compound  case  functional  remark  result
the reaction MoH2(EtCp)2* → MoH2(EtCp)* + (EtCp)* on Mo(110)  -  harmonic transition-state theory on RPBE//rev-vdW-DF2  it probably has a faster way to split  log10(k1/s⁻¹), forward step, T = 200 °C 8.1; log10(k1/s⁻¹), forward step, T = 300 °C 8.9; log10(k1/s⁻¹), forward step, T = 400 °C 9.5; log10(k_rev/s⁻¹) at 300 °C, per site at unit coverages 2.6; log10 of the reaction probability per gas-surface collision at 300 °C 0.0
gaseous RuH(PF3)4⁻  singlet, anion of: hydridotetrakis(trifluorophosphine)ruthenium  ωB97X-D3(BJ)  -  zero-point energy EZP 1.346 eV